Calculated properties

Within r2SCAN, Zn-site Ni (Ni(Zn)) in wurtzite zinc telluride (P6₃mc) (1 of 18 replaced) is found to have a net spin magnetization integrated over the cell of 2 Bohr magnetons and a highest spin moment of any atom of 1.211 Bohr magnetons.
Se-site Cl (Cl(Se)) in orthorhombic francium palladium selenide (Fr₂PdSe₂) (Immm) (1 of 14 replaced) was studied in r2SCAN+D3(BJ)-ATM, where its net spin magnetization integrated over the cell equals 1 Bohr magnetons and its highest spin moment of any atom equals 0.451 Bohr magnetons.
Within r2SCAN, O-site C (C(O)) in rhombohedral barium lanthanum ruthenium oxide (Ba₂LaRuO₆) (R-3) (1 of 18 replaced) (remark: not the ground state) is found to have a net spin magnetization integrated over the cell of 7 Bohr magnetons and a highest spin moment of any atom of 1.813 Bohr magnetons.
Within r2SCAN, P substituting for O (site 1 of 2) in LuH2O2Cl (Pnma) (1 in 16) is found to have a net spin magnetization integrated over the cell of 1 Bohr magnetons.
Ga substituting for Co in CoB2O4 (C2/c) (12.5% Ga) was studied in PBEsol (remark: not the ground state), where its net spin magnetization integrated over the cell equals 20 Bohr magnetons and its highest spin moment of any atom equals 2.517 Bohr magnetons.
Within Hartree-Fock, Al-site Si (Si(Al)) (site 1 of 5) in trigonal scandium aluminum nitride (ScAl₅N₆) (P3m1) (1 of 20 replaced) is found to have a net spin magnetization integrated over the cell of 1 Bohr magnetons and a highest spin moment of any atom of 0.061 Bohr magnetons.
Within r2SCAN, Ti-site Ca (Ca(Ti)) in cubic STO (Pm-3m) (1 of 8 replaced) is found to have a net spin magnetization integrated over the cell of 2 Bohr magnetons and a highest spin moment of any atom of 0.131 Bohr magnetons.
O-site N (N(O)) (4-fold site) in rhombohedral lanthanum zirconium oxide (La₄Zr₃O₁₂) (R-3) (1 of 24 replaced) was studied in r2SCAN+D3(BJ)-ATM, where its net spin magnetization integrated over the cell equals 1 Bohr magnetons and its highest spin moment of any atom equals 0.704 Bohr magnetons.
Within LDA, a neutral P vacancy (site 3 of 4) in Ga5AlP6 (Pmm2) (24-atom cell) (remark: doubtful) is found to have a net spin magnetization integrated over the cell of 0.000 Bohr magnetons and a highest spin moment of any atom of 0.000 Bohr magnetons.
Within r2SCAN, P-site O (O(P)) (site 5 of 5) in monoclinic gallium aluminum phosphide (Ga₂Al₃P₅) (Cm) (1 of 15 replaced) is found to have a net spin magnetization integrated over the cell of 1 Bohr magnetons and a highest spin moment of any atom of 0.216 Bohr magnetons.
Co substituting for Ga in rock-salt GaN (Fm-3m) (25% Co) was studied in PBEsol+U (remark: doubtful: the moment doesn't fit the electron count, so bands are partly filled on this k-mesh), where its net spin magnetization integrated over the cell equals 0.645 Bohr magnetons and its highest spin moment of any atom equals 0.988 Bohr magnetons.
Al-site Sn (Sn(Al)) in trigonal In₇AlAs₃Sb₅ (P3m1) (1 of 4 replaced) was studied in SOGGA (remark: doubtful: the moment doesn't fit the electron count, so bands are partly filled on this k-mesh), where its net spin magnetization integrated over the cell equals 0.693 Bohr magnetons and its highest spin moment of any atom equals 0.118 Bohr magnetons.
Within r2SCAN, Mg-site Au (Au(Mg)) in tetragonal magnesium acetylide (P4₂/mnm) (x_Au = 12.5%) is found to have a net spin magnetization integrated over the cell of 1 Bohr magnetons and a highest spin moment of any atom of 0.361 Bohr magnetons.
A neutral Cd vacancy (V(Cd)) (next to 6 O) in monoclinic Cd₅B₃O₉F (Cm) (36-atom simulation cell) was studied in MS0, where its net spin magnetization integrated over the cell equals 2 Bohr magnetons and its highest spin moment of any atom equals 0.220 Bohr magnetons.
A neutral Al interstitial (Alᵢ) in hexagonal hafnium chromium aluminum carbide (HfCrAlC) (P-6m2) (32-atom simulation cell) was studied in HSE06 (remark: doubtful), where its net spin magnetization integrated over the cell equals 17.22 Bohr magnetons.
Within LAK, Si-site Mn (Mn(Si)) (site 2 of 2) in 4H-silicon carbide (P6₃mc) (1 of 16 replaced) is found to have a net spin magnetization integrated over the cell of 3 Bohr magnetons and a highest spin moment of any atom of 3.124 Bohr magnetons.